Calculated properties

CaNi₃ZnAl [No. 10], -1.5% [100] uniaxial strain; DFT (PBEsol) (remark: without LO-TO splitting); highest zone-center phonon frequency: 382 cm-1
LaAgSn [No. 216]; PET-OMAD-S (machine-learned potential) (remark: without LO-TO splitting); highest zone-center phonon frequency: 134 cm-1
Sn4SiGe3 [R3m]; DFT-LDA (remark: without LO-TO splitting); highest zone-center phonon frequency: 336 cm-1
TaCo₂B₂ [No. 139], under biaxial strain of -2.25% in the (110) plane, other dimensions fixed; HSE03 (remark: without LO-TO splitting); highest zone-center phonon frequency: 736 cm-1
SrCdOTe [No. 186], constrained to the SrZnOTe lattice; DFT (PBEsol) (remark: without LO-TO splitting); highest zone-center phonon frequency: 535 cm-1
1T-PtSe2 [P-3m1], +1.5% uniaxial strain along [11-20]; r2SCAN+D3(BJ) (remark: without LO-TO splitting); highest zone-center phonon frequency: 227 cm-1
gadolinium oxide fluoride [No. 129]; DFT (PBEsol) (remark: without LO-TO splitting); highest zone-center phonon frequency: 522 cm-1
indium antimonate [No. 63], constrained to the InAsO₄ lattice; DFT (PBEsol) (remark: without LO-TO splitting); highest zone-center phonon frequency: 768 cm-1
Ti₂TaB₆ [No. 191]; DFT (PBEsol) (remark: without LO-TO splitting); highest zone-center phonon frequency: 933 cm-1
ReAg₈ [No. 139], constrained to the RePt₈ lattice; MACE-MPA-0 (machine-learned potential) (remark: without LO-TO splitting); highest zone-center phonon frequency: 200 cm-1
CoAlSi [F-43m]; DFT (PBEsol) (remark: without LO-TO splitting); highest zone-center phonon frequency: 334 cm-1
MgPb₅ZnTe₇ [No. 160], constrained to the MgCd₅ZnTe₇ lattice; r2SCAN meta-GGA (remark: without LO-TO splitting); highest zone-center phonon frequency: 314 cm-1
VIr5 [P4/mmm]; MACE-MPA-0 (machine-learned potential) (remark: without LO-TO splitting); highest zone-center phonon frequency: 231 cm-1
Cs₂KRbTe₂ [No. 115]; MACE-MPA-0 (machine-learned potential) (remark: without LO-TO splitting); highest zone-center phonon frequency: 80 cm-1
hexagonal close-packed titanium; DFT-LDA (remark: without LO-TO splitting); highest zone-center phonon frequency: 210 cm-1
Ga2Al3As4P [R3m]; r2SCAN meta-GGA (remark: without LO-TO splitting); highest zone-center phonon frequency: 439 cm-1
Si₂S₃O [No. 5]; r2SCAN meta-GGA (remark: without LO-TO splitting); highest zone-center phonon frequency: 965 cm-1
Ga₄BP₅ [No. 82]; r2SCAN meta-GGA (remark: without LO-TO splitting); highest zone-center phonon frequency: 631 cm-1
ordered Ga₀.₂Al₀.₈N [No. 44], +1% [100] uniaxial strain; r2SCAN meta-GGA (remark: without LO-TO splitting); highest zone-center phonon frequency: 803 cm-1
WMo₂ [No. 227], constrained to the WCr₂ lattice; HSE06 hybrid DFT (remark: without LO-TO splitting); highest zone-center phonon frequency: 556 cm-1
GaAl5N6 [P3m1]; DFT (PBEsol) (remark: without LO-TO splitting); highest zone-center phonon frequency: 850 cm-1
YbHgSn [No. 186], (0001) in-plane biaxial strain of +1%; r2SCAN meta-GGA (remark: without LO-TO splitting); highest zone-center phonon frequency: 132 cm-1
GaAl₃N₂As₂ [No. 156]; PET-OMAD-S (machine-learned potential) (remark: without LO-TO splitting); highest zone-center phonon frequency: 650 cm-1
Zr5TaAu2 [P-4m2]; HSE06 hybrid DFT (remark: without LO-TO splitting); highest zone-center phonon frequency: 265 cm-1
Al₃GaP₃As [No. 25]; r2SCAN+D3(BJ)-ATM (remark: without LO-TO splitting); highest zone-center phonon frequency: 452 cm-1
AlInTeS₅ [No. 1], constrained to the InGaTeS₅ lattice; HSE06 hybrid DFT (remark: without LO-TO splitting); highest zone-center phonon frequency: 487 cm-1
Cr₅W [No. 12]; DFT (PBEsol) (remark: without LO-TO splitting); highest zone-center phonon frequency: 356 cm-1
Pb2Ge3C [Cm], on the lattice of Sn2Ge3C; DFT (PBEsol) (remark: without LO-TO splitting); highest zone-center phonon frequency: 652 cm-1
InNi2Ga [P4/mmm]; SevenNet-l3i5 (machine-learned potential) (remark: without LO-TO splitting); highest zone-center phonon frequency: 193 cm-1
Sr₃SiO [No. 74]; PET-OMAD-S (machine-learned potential) (remark: without LO-TO splitting); highest zone-center phonon frequency: 357 cm-1
TiSi2-type RuAl₂, +1.5% [010] uniaxial strain; rev-vdW-DF2 (remark: without LO-TO splitting); highest zone-center phonon frequency: 459 cm-1
AuPd [No. 187]; PET-OMAD-S (machine-learned potential) (remark: without LO-TO splitting); highest zone-center phonon frequency: 199 cm-1